DFT results

compound  space group  case  theory  remark  result  measured
Sr3Ru2O7  Ccce  Fe substituting for Ru, 1 in 8  r2SCAN meta-GGA  -  lattice parameter a 5.529 Å; lattice parameter b 20.56 Å; lattice parameter c 5.529 Å; average bond length at the dopant site (6 nearest neighbors) 1.991 Å; per-atom volume change ΔV/V_0 -0.150 %  -
Hf3Ti3In2  Pmm2  -  r2SCAN meta-GGA  -  lattice parameter a 4.947 Å; lattice parameter b 5.916 Å; lattice parameter c 5.457 Å; theoretical density 9.447 g/cm3; mean NN distance 2.939 Å; In–neighbour distance averaged over the 12 closest atoms 3.051 Å  -
YAlGeO5  Pbam  Bi substituting for Ge, 1 in 4  r2SCAN meta-GGA  -  lattice parameter a 7.316 Å; lattice parameter b 8.466 Å; lattice parameter c 5.721 Å; average bond length at the dopant site (5 nearest neighbors) 2.116 Å; per-atom volume change ΔV/V_0 4.624 %  -
ordered Ta2W0.5Mo0.5  -  (110)-cut slab, roughly 9 angstroms thick  GGA-PBEsol  -  lattice parameter a 4.547 Å; lattice parameter b 9.774 Å; mean NN distance 2.685 Å; separation of the outermost nuclei along the surface normal 6.676 Å  -
AgGe2As3  Cc, No. 9  silicon substitutional on arsenic (site 1 of 3), sublattice concentration 1/18  r2SCAN meta-GGA  -  lattice parameter a 7.019 Å; lattice parameter b 12.30 Å; lattice parameter c 6.959 Å; average bond length at the dopant site (4 nearest neighbors) 2.412 Å; per-atom volume change ΔV/V_0 -0.582 %  -
YbBi2O4I  P4/mmm, No. 123  sulfur substitutional on oxygen, sublattice concentration 1/16  r2SCAN meta-GGA  -  lattice parameter a 3.945 Å; lattice parameter c 9.742 Å; average bond length at the dopant site (4 nearest neighbors) 2.573 Å; per-atom volume change ΔV/V_0 3.091 %  -
NiTeS2  R-3m, No. 166  -  r2SCAN meta-GGA  -  lattice parameter a 3.454 Å; lattice parameter c 22.87 Å  -
LaRhAsF  P4/nmm, No. 129  -  r2SCAN meta-GGA  -  lattice parameter a 4.034 Å; lattice parameter c 8.740 Å; theoretical density 7.841 g/cm3; mean NN distance 2.535 Å; shortest nearest-neighbor distance 2.481 Å  -
ordered Hf0.5Ti2.5N2  P-1, No. 2  carbon substitutional on nitrogen (next to 1 Hf and 5 Ti), sublattice concentration 1/12  r2SCAN meta-GGA  -  lattice parameter a 3.062 Å; lattice parameter b 6.135 Å; lattice parameter c 6.703 Å; average bond length at the dopant site (6 nearest neighbors) 2.117 Å; per-atom volume change ΔV/V_0 0.521 %  -
MgGa  P-6m2, No. 187  -  r2SCAN meta-GGA  -  lattice parameter a 3.162 Å; lattice parameter c 4.462 Å; theoretical density 4.041 g/cm3; mean NN distance 2.883 Å; shortest nearest-neighbor distance 2.883 Å  -
WHg2TlF6  Immm  -  r2SCAN meta-GGA  -  lattice parameter a 5.993 Å; lattice parameter b 7.552 Å; lattice parameter c 9.608 Å  -
KZrSe2F  P21/m, No. 11  -  r2SCAN meta-GGA  -  lattice parameter a 7.651 Å; lattice parameter b 3.886 Å; lattice parameter c 9.021 Å; theoretical density 4.007 g/cm3; mean NN distance 2.397 Å; conventional unit-cell parameter β 108.3 deg  -
Mg6ZnGa  Fmmm, No. 69  indium substitutional on magnesium (next to 2 Ga, 8 Mg and 2 Zn), sublattice concentration 1/24  r2SCAN meta-GGA  -  lattice parameter a 6.379 Å; lattice parameter b 8.244 Å; lattice parameter c 12.36 Å; average bond length at the dopant site (12 nearest neighbors) 3.085 Å; per-atom volume change ΔV/V_0 0.450 %  -
Ag4TeO4S  P213, No. 198  gold substitutional on silver (6-fold site), sublattice concentration 1/16  r2SCAN meta-GGA  -  lattice parameter a 8.744 Å; mean dopant–nearest-neighbour distance 2.655 Å; per-atom volume change ΔV/V_0 0.122 %  -
PdNiGe  P4/nmm, No. 129  silicon substitutional on germanium, sublattice concentration 1/8  r2SCAN meta-GGA  -  lattice parameter a 3.600 Å; lattice parameter c 6.196 Å; average bond length at the dopant site (9 nearest neighbors) 2.443 Å; per-atom volume change ΔV/V_0 -0.842 %  -
Fe6Pt2PdNi  P4mm, No. 99  gallium substitutional on platinum (site 2 of 2), Ga doping level: 12.5%  r2SCAN meta-GGA  -  lattice parameter a 2.704 Å; lattice parameter c 17.75 Å; average bond length at the dopant site (12 nearest neighbors) 2.689 Å; per-atom volume change ΔV/V_0 -0.409 %  -
ordered Sc0.125In0.375Ga0.5N  Pm, No. 6  -  r2SCAN meta-GGA  -  lattice parameter a 5.852 Å; lattice parameter b 3.356 Å; lattice parameter c 10.81 Å  -
PdCu5  Cmmm, No. 65  platinum substitutional on copper (site 1 of 3), sublattice concentration 1/30  r2SCAN meta-GGA  -  lattice parameter a 3.714 Å; lattice parameter b 10.61 Å; lattice parameter c 3.711 Å; average bond length at the dopant site (12 nearest neighbors) 2.639 Å; per-atom volume change ΔV/V_0 1.019 %  -
Y2FePt3Si4  C222  Ga substituting for Si (site 1 of 3), 1 in 12  r2SCAN meta-GGA  -  lattice parameter a 5.745 Å; lattice parameter b 5.747 Å; lattice parameter c 10.05 Å; average bond length at the dopant site (4 nearest neighbors) 2.500 Å; per-atom volume change ΔV/V_0 0.473 %  -
Ag4Cu5  P3m1, No. 156  gold substitutional on silver (site 3 of 4), Au doping level: 6.25%  r2SCAN meta-GGA  -  lattice parameter a 2.755 Å; lattice parameter c 19.52 Å; average bond length at the dopant site (12 nearest neighbors) 2.732 Å; per-atom volume change ΔV/V_0 0.148 %  -
L12 Fe3Pt  Pm-3m  V substituting for Fe, 1 in 24  GGA-PBEsol  doubtful  lattice parameter a 3.669 Å; average bond length at the dopant site (12 nearest neighbors) 2.588 Å; per-atom volume change ΔV/V_0 -0.337 %  -
PdSe2  Pa-3  -  r2SCAN meta-GGA  -  lattice parameter a 6.236 Å  -
PtCu3  Pm-3m  -  r2SCAN meta-GGA  -  lattice parameter a 3.687 Å; theoretical density 12.78 g/cm3; mean NN distance 2.607 Å; Pt–neighbour distance averaged over the 12 closest atoms 2.607 Å  a = 3.682 Å (ordered Cu3Au type)
CsZn4P3  P4/mmm, No. 123  bismuth substitutional on zinc, sublattice concentration 1/16  r2SCAN meta-GGA  -  lattice parameter a 4.185 Å; lattice parameter c 10.25 Å; average bond length at the dopant site (4 nearest neighbors) 2.731 Å; per-atom volume change ΔV/V_0 4.646 %  -